Simulation summary

At the r²SCAN+rVV10 level, the (001) surface plane of ZrInAl in I4<sub>1</sub>/amd shows a work function of 4.1 eV.
At the DFT-r2SCAN level, the (120) surface plane of TiTa<sub>6</sub>W<sub>5</sub> in Amm2 shows a work function of 4.8 eV.
At the r²SCAN+rVV10 level, the (201) surface plane of GdIr<sub>2</sub>Si<sub>2</sub> in P4/nmm shows a work function of 4.2 eV.
At the DFT-r2SCAN level, Zr₃PbN(130) surface in No. 63 shows a work function of 3.8 eV.
At the DFT-r2SCAN level, the (110) surface plane of CrAu<sub>4</sub> in I4/m shows a work function of 4.9 eV.
At the DFT-r2SCAN level, the (102) surface plane of Hf<sub>2</sub>Zn in I4/mmm shows a work function of 4.1 eV.
At the DFT-r2SCAN level, the (001) surface of Tc4Al3 in I4/mmm shows a work function of 2.8 eV.
At the DFT-r2SCAN level, the (131) surface of HoNiCu4 in Cmmm (no spin) shows a work function of 4.1 eV.
At the DFT-r2SCAN level, the (112) surface plane of Mn<sub>4</sub>Fe<sub>3</sub>Al in Immm shows a work function of 4.2 eV.
According to DFT-r2SCAN, the (105) surface plane of Y<sub>5</sub>Cd<sub>4</sub>Al in P4/mmm has a work function of 3.7 eV.
According to DFT-r2SCAN, the (110) surface plane of Fe<sub>3</sub>AlSi<sub>2</sub> in P4/mmm (spin-restricted) has a work function of 4.8 eV.
According to r²SCAN+rVV10, the (310) surface plane of Hg<sub>2</sub>In<sub>5</sub>Te<sub>2</sub> in Cmce has a work function of 4.0 eV.